DFT results

ordered Na0.5Li0.5S (P3m1, #156) / TPSS (remark: doubtful: it includes the strain energy of another functional's geometry) / ΔE relative to the P63/mmc configuration: 20.20 meV atom⁻¹
YCo3AlSi (P-6m2, #187) / MACE-MPA-0 (machine-learned potential) / ΔE relative to the P63/mmc configuration: -12.42 meV atom⁻¹